DFT results

LDA predicts that TiLaBN (space group P4/nmm) (remark: doubtful) has an enthalpy of formation of -0.9 eV atom⁻¹.